Calculated properties

Q: What does PBEsol+U give for Hg$_3$Zn$_3$TeS$_2$Se$_3$ (P31m) (remark: doubtful: it includes the strain energy of another functional's geometry)?
A: The energy of mixing from HgZnSSe and HgZnTeSe in the P3m1 structure is -0.180 meV/atom.